Within r2SCAN, HgOs2F11 [C2/m] is found to have a magnetic moment of 0.00 Bohr magnetons per atom. CoNi5Al6 [Cmmm] was studied in r2SCAN, where its magnetic moment equals 0.00 Bohr magnetons per atom. CrPd15Cu4 [P4/mmm, tetragonal] was studied in r2SCAN, where its magnetic moment equals 0.00 Bohr magnetons per atom. CaGaTeO6 [P-31c, trigonal] was studied in r2SCAN, where its magnetic moment equals 0.11 Bohr magnetons per atom. Rb2TlMn2F7 [I4/mmm, tetragonal] was studied in r2SCAN+U, where its magnetic moment equals 0.00 Bohr magnetons per atom. Within r2SCAN, Ba2RhO4 [I41/acd, tetragonal] is found to have a magnetic moment of 0.14 Bohr magnetons per atom. La2CoAgGa [P21/m, monoclinic] was studied in r2SCAN, where its magnetic moment equals 0.16 Bohr magnetons per atom. Rb2CuHgBr6 [P21/c, monoclinic] was studied in r2SCAN+U+rVV10, where its magnetic moment equals 0.00 Bohr magnetons per atom. Within r2SCAN, Ag2Cr3TaS8 [P2/m, monoclinic] is found to have a magnetic moment of 0.00 Bohr magnetons per atom. Within r2SCAN+U, NaMn2MoF8 [Cmmm, orthorhombic] is found to have a magnetic moment of 0.58 Bohr magnetons per atom. Hf2Ti3In3 [Immm, orthorhombic] was studied in r2SCAN, where its magnetic moment equals 0.00 Bohr magnetons per atom. Rb2ReI2Br4 [I4/m, tetragonal] was studied in r2SCAN+rVV10, where its magnetic moment equals 0.00 Bohr magnetons per atom. Within r2SCAN, Y3CoAl3Sn2 [P-62m, hexagonal] is found to have a magnetic moment of 0.00 Bohr magnetons per atom. Within r2SCAN, VFePt6 [P4/mmm] is found to have a magnetic moment of 0.77 Bohr magnetons per atom. Within r2SCAN, Ti6Ga5Al [C2/m, monoclinic] is found to have a magnetic moment of 0.00 Bohr magnetons per atom. CsBaNpO4 [I4mm, tetragonal] was studied in r2SCAN+U, where its magnetic moment equals 0.29 Bohr magnetons per atom. Cs2NaUCl6 [Fm-3m, cubic] was studied in r2SCAN+U, where its magnetic moment equals 0.30 Bohr magnetons per atom. Ba2NpF8 [C2/m, monoclinic] was studied in r2SCAN, where its magnetic moment equals 0.27 Bohr magnetons per atom. Within r2SCAN, Sc4Mg2Hf [Cmmm, orthorhombic] is found to have a magnetic moment of 0.00 Bohr magnetons per atom. CoTi6N3 [P21/m, monoclinic] was studied in r2SCAN, where its magnetic moment equals 0.00 Bohr magnetons per atom. Within r2SCAN+U, Ac4Ti4O11 [Pm, monoclinic] is found to have a magnetic moment of 0.00 Bohr magnetons per atom. Within r2SCAN, Ti3MnB4 [Pmmm, orthorhombic] is found to have a magnetic moment of 0.00 Bohr magnetons per atom. Within r2SCAN+U+rVV10, cubic double perovskite Cs2AgCrBr6 is found to have a magnetic moment of 0.00 Bohr magnetons per atom. Within r2SCAN, YFe12B6 [R-3m, rhombohedral] is found to have a magnetic moment of 1.36 Bohr magnetons per atom.